With rev-vdW-DF2, we obtain for SiCl₃CH₂CHCH₂ on the mixed nickel/silicon-terminated NiSi (111) surface (remark: this method missed its lab check) an adsorption energy (negative if bound) of -1.80 eV and a formation energy (against CH4(g), SiH4(g), HCl(g) and H2(g)) of -1.37 eV.
With optB88-vdW//rev-vdW-DF2, we obtain for NH₂ on the mixed nitrogen/titanium-terminated TiN (100) surface (remark: the same calculation in rev-vdW-DF2 missed its lab check) a formation energy (against NH3(g) and H2(g)) of -0.44 eV.
Calculations on Cl-site Bi in free-standing BiOCl single layer with r2SCAN+rVV10 (remark: a further charge may be stable) yield a most stable charge with Fermi level in mid gap of 1 e.
Calculations on Pt2Si [I4/mmm] (in tension along [110], other stresses relaxed) with r2SCAN yield a stiffness of the softest long-wavelength acoustic wave (at 2.1% tensile strain) of 7.3 GPa.
Calculations on diffusion of oxygen along the Σ3 (112)[11̄0] symmetrical tilt grain boundary in face-centered cubic aluminum with PBEsol (remark: the same calculation in r2SCAN missed its lab check) yield a segregation energy from its most stable site in bulk Al (negative if bound) of -0.09 eV.
Calculations on a free-standing 0.95 nm thick (100) film of Mo [Im-3m] (6 atomic layers, 300 K, current along [011]) with r2SCAN (remark: not checked against measurements) yield a ballistic conductance per width (Fermi level shifted by -0.2 eV) of 14.0 G₀/nm, a ballistic conductance per width (Fermi level shifted by -0.1 eV) of 12.5 G₀/nm, a ballistic conductance per width (Fermi level shifted by +0.1 eV) of 11.1 G₀/nm and a ballistic conductance per width (Fermi level shifted by +0.2 eV) of 8.96 G₀/nm.
Calculations on ZrO₂:(Lu,Ta) in the polar Pca2₁ phase, on 12.5% and 12.5% of cation sites respectively (stress-free, one quasi-random Zr24Lu4Ta4O64 cell, uniform polarization reversal with the polar and spacer layers swapping roles) with r2SCAN+rVV10 (remark: another path to the same state is lower) yield a volume per cation site (at the transition state) of 36.33 Å³ and a calculated band gap (at the transition state) of 4.5 eV.
Calculations on Sn migration by the vacancy mechanism in wurtzite GaN [P63mc] (path: the lowest for long-range travel within one plane, on Ga's site, paired with a vacancy of Ga, charge -2) with PBEsol (remark: a rival form or path lies close; not checked against measurements) yield a migration volume (positive if pressure raises the barrier) of 0.9 Å³, a slope of the migration barrier with tensile biaxial strain in the (001) plane of -27 meV/%, a slope of the migration barrier with tensile strain under uniaxial stress along [100] (minimum over orientations) of -30 meV/% and a slope of the migration barrier with tensile strain under uniaxial stress along [100] (maximum over orientations) of 3 meV/%.
Calculations on SiH2(NEt2)2 adsorbed on bare CoSi2(111), ending in a Si-Co-Si trilayer (coverage 0.91 per nm², reacted: split into SiC8H21N2 (on Co and Si) and H (on Co), 1 Si-H bond opened) with rev-vdW-DF2 (remark: not checked against measurements; other products may be lower) yield a reactive adsorption energy from the gas (negative if exothermic) of -2.52 eV.
With RPBE, we obtain for the jump of one matrix lanthanum atom into an adjacent vacant lanthanum site in lanthanum disilicide [I4₁/amd] (4.07 Å jump with fractional vector 0, -0.5, 0.25) (remark: not checked against measurements) an energy barrier of 3.05 eV.
Calculations on the etch reaction CuCl2(s) + en(g) → CuCl2(en)(g) (en = ethylenediamine) of crystalline CuCl₂ [C2/m] with r2SCAN+rVV10 yield an overall reaction energy per atom removed of 0.08 eV.
With binary-encounter-Bethe (BEB) theory on Hartree-Fock orbitals with an ωB97M-V threshold, we obtain for gaseous SnH(OMe)3 (name: hydridotrimethoxotin) (remark: not checked against measurements) a peak total electron-impact ionization cross section of 16.2 Å² and an electron energy at the peak of the ionization cross section of 83 eV.
With PBEsol on r2SCAN+rVV10 geometries, we obtain for a substrate-free film of 3 cation planes cut parallel to (110) from a halite-type AlN crystal (Fm-3m) (bare) (remark: not checked against measurements; unsure, as the film's gap is nearly or fully closed in r2SCAN+rVV10) a surface energy (mean of both faces) of 3.7 J/m2, an energy relative to the bulk wurtzite (P63mc) phase of 1990.0 meV per cation and a magnitude of the difference between its faces' vacuum levels of 0.00 eV.
With HSE06 on r2SCAN geometries, we obtain for an O atom (bonded to 1 In and 2 Ga; 3.40 Å from the defect) at interstitial H (charge +1; as a hydroxyl; nearest metals Ga at 2.3 Å, Ga at 2.5 Å, Zn at 2.6 Å, In at 2.7 Å and Zn at 3.2 Å) in amorphous mixed oxide of indium, gallium and zinc in the atomic proportions 2:2:1 (remark: such values missed their lab check; a learned potential made the glass) a quadrupole coupling C_Q of ¹⁷O of -2.60 MHz.
With RPBE, we obtain for Nb [Im-3m] (in shear on (112) along [-1-11], other stresses relaxed) (remark: not checked against measurements) an engineering shear strain at the peak stress of 21 %.
With PBEsol, we obtain for HfO₂ in the tetragonal P42/nmc structure with B replacing 6.25% of the cations, charge-balanced by vacancies on 1.56% of the O sites (stress-free, one quasi-random Hf30B2O63 cell) (remark: the same calculation in r2SCAN+rVV10 missed its lab check; the tetragonal cell is distorted, and is tetragonal only on average) a mean static permittivity (at fixed strain) of 29.2, a lowest principal static permittivity (at fixed strain) of 21.0, a middle principal static permittivity (at fixed strain) of 30.0 and a highest principal static permittivity (at fixed strain) of 36.7.